According to LDA, Li2TiTa in Pmm2 has a D(E) averaged from about 0.2 eV below to about 0.2 eV above E<sub>F</sub> of 0.691 states/eV per atom and a mean Fermi speed of 4.087 10⁵ m/s.

At the GGA-PBE level, VTiO<sub>4</sub> in Cmmm (uniaxially strained by +0.5% along [001]) shows a D(E) averaged from about 0.2 eV below to about 0.2 eV above E<sub>F</sub> of 0.482 states/eV per atom, a degree of spin polarisation around E<sub>F</sub> of 99.92 % and a largest atomic spin magnetic moment of 1.088 μB.